When orthorhombic CuLa3 (Pnma, #62) is calculated with DFT (r2SCAN), the density of states N(E) averaged over approximately EF ± 0.4 eV is 1.177 states/eV per atom.
When a neutral Fe vacancy in MnFeSi2 (P4/mmm) (32-atom cell, from the pure elements) is calculated with PET-OMat-S (machine-learned potential), the ΔEf is 1.75 eV.
When a substitutional Hg impurity at the Ga site (HgGa) in orthorhombic GaBP2 (Pmc21, #26) (1 out of 8) is calculated with PET-MAD-S 1.6 (machine-learned potential), the substitutional energy is 1.92 eV.
We ran SevenNet-0 (machine-learned potential) on a substitutional In impurity at the Si site (InSi) (4-fold site) in rhombohedral PdCoGe2Si2 (R3m, #160) (1 out of 8) and found that its substitutional energy is 0.11 eV.
We ran PBEsol+DMFT on a substitutional Nb impurity at the Cd site (NbCd) in wurtzite CdSe (5.56% Nb-doped) and found that its largest persistent d-electron local moment in the paramagnet is 1.991 μ_B and its largest instantaneous d-shell magnetic moment is 2.317 μ_B.
We ran DFT-PBEsol on a neutral Ni monovacancy (VNi) in hexagonal NiRbBr3 (P63/mmc, #194) (30-atom cell, chemical potentials of the pure elements) (remark: not the ground state) and found that its ΔEf is 0.96 eV.
When Fe4Pt2Pd2Ni (C2/m) is calculated with EAM (force field) (remark: doubtful: it relaxed to a cell whose proportions differ from the given one's by over 8%), the lowest optical phonon frequency at Γ (imaginary shown as negative) is 84.87 cm-1.
When the (100) surface of MnCo5Ga2 (I4/mmm) (4.0 Å film) is calculated with DFT-PBEsol, the vacuum work function is 4.74 eV.
We ran hybrid DFT (HSE06) on orthorhombic Bi7La3 (010) (Cmmm, #65) (13.1 Å thin film) (remark: doubtful: it includes the strain energy of another functional's geometry) and found that its specific surface energy is 0.51 J/m².
When monoclinic Al7Ag4 (C2/m, #12) is calculated with DFT-PBEsol, the V/N is 16.2 Å³ per atom.
We ran DFT-PBEsol on monoclinic ordered TlBr0.8I0.2 (100) (C2/m, #12) (6.8 Å thin film) and found that its conduction band minimum below the vacuum level is 3.27 eV.
When a substitutional Lu impurity at the Pt site (LuPt) in CoPtO2 delafossite (1 out of 7) is calculated with DFT (r2SCAN), the substitutional energy is -4.18 eV.